Simulation summary

Formula; Symmetry; Case; expt.; Theory; Remark; Result
HfSe₃TaTe; Pm; Y_Hf (next to 6 Se), Y doping level: 12.5%; -; optB88-vdW; doubtful: the cells may differ in a second way, such as a distortion that only some of them made, so their differences needn't come from the stated change; density of states within about 0.4 eV of the Fermi level 0.347 states/eV per atom
L21 AlCo₂Cr; -; (110) face, slab thickness = 6.0 Å; -; WC; doubtful; "density of states within about 0.2 eV of the Fermi level 1.071 states/eV per atom; spin polarisation near the Fermi level 30.17 %; largest spin moment on one atom 2.301 μB"
strontium magnesium fluoride; Cmc2₁; (010) face, slab thickness = 14.7 Å; -; LDA; -; ionization energy 7.96 eV
C₂SiTa; P3m1; -; -; GGA-PBEsol; -; density of states within about 0.4 eV of the Fermi level 0.303 states/eV per atom
Mg3Sb2; P-3m1; under -1.5% of biaxial strain in the (0001) plane; unstrained Mg3Sb2 (hexagonal, P-3m1): band gap 0.82 eV; LDA; -; "theoretical widest gap near the Fermi level 0.297 eV; theoretical gap between filled and empty levels 0.297 eV"
HfSi₄Ta₂Zr; Pmm2; Nb_Ta (site 1 of 2), biaxial ε∥ = +2% in (001) ∥ {10-10}_hex of the parent lattice, 25% Nb-doped; -; LDA; -; density of states within about 0.4 eV of the Fermi level 0.498 states/eV per atom
hafnium titanate; I4₁/a; -; -; PBEsol+U; doubtful: the cell and its end members may not have kept one structure; energy of mixing from HfO2 and TiO2 in the P42/nmc structure -59.39 meV/atom
Si₄Ti₃V; Pmmm; Ta_Ti (site 3 of 3), 1 of 12 replaced; -; GGA-PBE; -; density of states within about 0.4 eV of the Fermi level 0.626 states/eV per atom